Compound & Space group & Case & Method & Remark & Result \\
\hline
180°-twisted (antiparallel) SnS₂ bilayer whose stacking slides from AbC AcB to AbC BaC & - & stacking sequence read from the bottom up, capital letters denote anions & r2SCAN+rVV10 & - & a (constrained to the monolayer lattice constant a_ML) 3.655 Å \\
In-Ga-Zn oxide (amorphous, 4:1:1 metal atomic ratio) & - & O atom (bonded to 3 In and 1 Zn; 2.99 Å from the defect) at an O vacancy holding two H (charge 0; as two H on metals; the missing O was bonded to 2 In, 1 Ga and 1 Zn; nearest metals Ga at 2.0 Å, In at 2.4 Å, Zn at 2.4 Å, In at 2.5 Å and In at 3.2 Å) & LAK on r2SCAN geometries & such values missed their lab check; a learned potential made the glass & oxygen-17 quadrupolar coupling C_Q -1.91 MHz \\
gaseous CH3CH(CH3)NCCH2 & - & p = 10 Pa, p(N₂) = 100 Pa & unimolecular rate theory on CCSD(T)//PBE0-D3(BJ) & the same calculation in ωB97M-V missed its lab check on main-group rates; faster routes may be missing & log10 of an upper bound on the total one-step unimolecular decomposition rate in s⁻¹ at 100 °C -11.2; log10 of an upper bound on the total one-step unimolecular decomposition rate in s⁻¹ at 200 °C -4.7; log10 of an upper bound on the total one-step unimolecular decomposition rate in s⁻¹ at 300 °C -0.7; log10 of an upper bound on the total one-step unimolecular decomposition rate in s⁻¹ at 400 °C 1.7; temperature at which the upper bound on the total single-step unimolecular decomposition rate constant reaches 0.01 s⁻¹ 265 °C \\
gas-phase dissociative electron attachment e⁻ + c-C4H2F4 → C4H2F3⁻ (SMILES F[C]1C=CC1(F)F) + F & - & parent molecule: 3,3,4,4-tetrafluorocyclobutene & ωB97M-V//ωB97X-D3(BJ) & not checked against measurements & thermochemical threshold E_th(0 K) 3.79 eV \\
gaseous GeMe3(OiPr) & - & name: isopropoxytrimethylgermane & ωB97M-V//ωB97X-D3(BJ) & - & energy of the relaxed cation relative to the cation at the neutral geometry -0.43 eV \\
a-Ta₂O₅ with an OH site density of 4.7 sites/nm² & - & reaction MoCl5 → MoCl4* + Cl* at a full inhibitor layer of butylphosphonic acid (bound by BuPO3H2 + OH* → PC4H10O3* + H2O; 4.7 per nm²), surface cell area 1.27 nm² & r2SCAN+rVV10 & not checked against measurements; from a constrained structure, not a true saddle; one patch of a glass that a learned potential made; the slab has a lower form & ΔE_TS (vs. separated reactants) 4.63 eV; energy barrier with respect to the adsorbed state 5.25 eV \\
amorphous SiO2 between W(110) electrodes with 1.8 more O per nm² & - & W atom (bonded to 1 O at 2.31 Å and 8 W at 2.65 to 3.18 Å; in the electrode's outer plane) in a stack & LAK ΔSCF on r2SCAN geometries & atoms' shifts narrowly missed their lab check; one small model of the interface; the stack has a lower, rebuilt form & W 4f7/2 core-level binding energy referenced to E_F and calibrated against one experimental peak 31.08 eV; ΔBE (W 4f, vs. electrode-interior mean) -0.09 eV \\
Pca2₁ ZrO₂ with Y on 6.25% and Ta on 6.25% of the cation sites & - & relaxed lattice parameters and positions (zero stress), one Zr₂₈Y₂Ta₂O₆₄ SQS, no configurational averaging & r2SCAN+rVV10 & - & average low-frequency dielectric constant at constant strain 25.4; ε_a at fixed strain (static, long axis) 21.7; clamped static relative permittivity along b 27.4; static dielectric constant along the polar c axis at fixed strain 27.0 \\
oxygen interstitial (O_i) in a-InGaZnO₄ quenched at a rate of 3 K/ps & - & at a site where it rests at charge 0 as a peroxide ion, with O bonded to Ga at 2.04 Å, Zn at 2.13 Å, In at 2.27 Å, and O bonded to In at 2.16 Å, In at 2.20 Å & HSE06 hybrid DFT & a learned potential made the glass; not checked against measurements, and a related check on crystals missed; the RPA puts such levels lower in energy; one site in one model; includes a lasting rearrangement of the glass & charge-state transition level (0/2−) under the CBM 0.74 eV \\
bixbyite scandium sesquioxide & - & fluorine replacing oxygen complexed with an oxygen-site vacancy, most stable configuration of each charge state & r2SCAN meta-GGA & not checked against measurements & lowest principal elastic dipole moment at charge -1 and E_F = E_v (positive sign: defect expands the lattice) 4.2 eV; middle of the three eigenvalues of the elastic dipole P, charge state q = -1, Fermi level pinned at the VBM, P > 0 for expansion 6.2 eV; largest eigenvalue of the defect force-dipole tensor at charge -1, with the Fermi level at the valence band edge (positive when the defect expands the lattice) 8.9 eV \\
H₃O⁺-mediated Zr–O bond hydrolysis in Zr(OH)₂F–OZr(OH)₃ (ZrO₂ cluster model) in aqueous solution & - & with 3 extra water molecules treated explicitly, 1 mol L⁻¹ etchant, via hydrolysis & B3LYP-D4/C-PCM & this method missed its lab check; the metal has fewer neighbors than in many solids, so may react far more easily than its film; the metal may hold too few waters; ωB97M-V's barriers on metals are below measured ones; forms with a further bridge, which can be much lower, were left out & Gibbs free energy rise ΔG (25 °C, between the two barrier-defining points of ωB97M-V) 55.4 kJ mol⁻¹ \\
α-quartz SiO2(0001) with 9.7 geminal silanols per nm² & - & etch step (*O)2SiF2 + HF(g) → (*O)SiF3 + *OH (HF breaking the Si-O back bond, with a neighbouring group of the surface as the proton's relay), 1.44 nm² cell & ωB97M-V//r2SCAN+rVV10 & r2SCAN+rVV10 missed its lab check on barriers; a higher saddle may lie on the way; the saddle covers only a later part of the step; the saddle covers only part of the step & activation barrier in the reverse direction 0.59 eV \\
V_O in a-In-Ga-O (In:Ga = 1:5) & - & averaged over sites & HSE06 hybrid DFT & a learned potential made the glass; probably too shallow; leaves out levels buried in the valence band, so may be too shallow & occupied KS defect level relative to the CBM, charge state 0 -2.01 eV \\
cerium-doped HfO₂ in the polar Pca2_1 phase, Ce on 6.25% of cation sites & - & 0% biaxial strain relative to the polar phase's (111) plane, lowest-energy orientation for this phase, one Hf₃₀Ce₂O₆₄ SQS cell & HSE06 on r2SCAN+rVV10 geometries & not checked against measurements & relative energy (polar Pca2_1 film = 0) 0.0 meV per formula unit \\
polar o-Hf₀.₅Zr₀.₅O₂ with 6.25% of the cations replaced by Ga and 1.56% of the O sites left vacant as compensation & - & +2% biaxial strain relative to the polar phase's (111) plane, lowest-energy orientation for this phase, one Hf₁₅Zr₁₅Ga₂O₆₃ SQS cell & HSE06 on r2SCAN+rVV10 geometries & not checked against measurements & relative energy (polar Pca2_1 film = 0) 0.0 meV per formula unit \\
gas-phase reaction MoF6 + Si(NH2)3 → MoF5 + SiF(NH2)3 & - & second reactant: a molecular model of a K centre, which is a threefold Si with an unpaired electron; surface modeled: silicon nitride & ωB97X-D3(BJ) & the pair has a much lower bound form, so the molecule may stay on the site instead & 298 K reaction entropy at 1 bar 23.9 J/(mol K); reaction zero-point energy change ΔE_ZPE 2.9 kJ mol⁻¹ \\
Sn_In + H near the interface of amorphous Al₂O₃ on amorphous In₃GaZn₂O₈ & - & 0.0 Å deep in a-Al₂O₃, measured from interface 1 & HISS & one site in one model; not checked against measurements & H binding energy at fixed charge state q = +1 (free-atom reference, positive = bound) 1.60 eV; binding energy of H relative to a free H atom (positive if bound), Fermi level at the VBM of amorphous In₃GaZn₂O₈ 5.59 eV; E_b(H) at E_F = midgap of a-In₃GaZn₂O₈ (vs. free H atom, E_b > 0 means bound) 4.00 eV; H binding energy with E_F at the conduction band edge of a-In₃GaZn₂O₈ (free-atom reference, positive = bound) 2.41 eV \\
4H-carborundum & P6₃mc & titanium at an interstitial site, 4H polytype, charge +1, spin 3/2, about C3v symmetry, nucleus: Si with 4 C at 1.88 to 1.89 Å, 3.68 Å from the atom with the most spin, mean of 3 alike & PBEsol on HSE06 geometries & the isotropic part lacks core polarization & ²⁹Si isotropic hyperfine coupling constant -4.38 MHz; anisotropic ²⁹Si hyperfine constant b (A∥ = a + 2b) -0.39 MHz \\
gas-phase dissociative electron attachment e⁻ + SnF4(py) → SnF3(py)⁻ (as loosely held pieces) + F & - & py: pyridine & B2GP-PLYP-D3(BJ)//ωB97X-D3(BJ) & not checked against measurements & thermochemical threshold E_th(0 K) 1.17 eV \\
aqueous conversion of [Co(C2H6O7P2)(H2O)4]⁺ (octahedral, singlet, ligand bound by 2 phosphoryl O, protonated at alcohol O and phosphoryl O ×2) to [Co(C2H6O7P2)(H2O)5]⁺ (octahedral, singlet, ligand bound by 1 phosphoryl O, protonated at alcohol O and phosphoryl O ×2) & - & balanced by liquid water; ligand, in any protonation state: 1-hydroxyethane-1,1-diphosphonate & r2SCAN-D4/SMD//B3LYP-D4 with no outer waters & not checked against measurements & standard Gibbs free energy change at 25 °C 26.8 kJ mol⁻¹ \\
In-Ga-Zn oxide (amorphous, 4:2:3 metal atomic ratio) & - & O atom (neighbours Ga at 1.89 Å (which has 4 O), Ga at 1.92 Å (5 O), In at 2.29 Å (5 O), In at 2.30 Å (6 O)), non-defective cell, melt-quench realization 1, spectrum broadened by 1 eV, photon energies calibrated using the experimental ZnO peak & LAK with a full core hole on r2SCAN geometries & not checked against measurements; a learned potential made the glass & O K-edge XANES peak height (absolute cross section, peak 1 of 3) 1.25 Mb; oxygen K-edge photoabsorption cross section at peak 2 of 3 0.77 Mb; maximum cross-section of the 3rd of 3 peaks in the O K-edge absorption spectrum 0.64 Mb \\
bimolecular gas-phase insertion step SiCl₂ + SiHCl₃ → SiHCl₂SiCl₃ & - & - & ωB97X-D3(BJ) & - & interatomic distance of the former Si–Cl bond in the product 3.55 Å; product Mayer bond order for the broken silicon–chlorine bond 0.02; Si-Si distance (new bond in the product) 2.31 Å; Si-Si Mayer bond order (new bond in the product) 0.90; product Si-Cl bond length (bond formed by the reaction) 2.03 Å; MBO of the newly formed Si–Cl bond in the product 1.24 \\
gaseous Re(OH) & - & name: hydroxorhenium & PBE0-D3(BJ)//ωB97X-D3(BJ) & not checked against measurements & vertical ionization energy 7.63 eV; IP_ad 7.57 eV; EA_vert 0.58 eV; EA_adiab 0.72 eV; E(neutral) − E(anion) at the anion's equilibrium geometry 1.10 eV \\
GaN (wurtzite), Ge content 12.5% of cation sites, compensating cation vacancies 4.17% of cation sites & - & relaxed lattice parameters and positions (zero stress), one Ga₄₀Ge₆N₄₈ SQS, no configurational averaging & r2SCAN meta-GGA & not checked against measurements & thickness-extensional coupling factor squared, k_t² 1.5 % \\